First-principles data

LiAl3, thin film exposing the (111) face, approximately 12 Å thick, with Ga on the outermost Al sites by DFT (PBEsol) → work function 4.09 eV
orthorhombic NbWO4 (Cmmm), (100) facet, t_film = 7.0 Å by DFT (PBE) → work function 5.12 eV
VCrCl6, two-dimensional crystal by WC → work function 5.80 eV
rhombohedral CoAl (R-3m), (11-20) facet, t_film = 9.4 Å by DFT (PBEsol) → work function 4.19 eV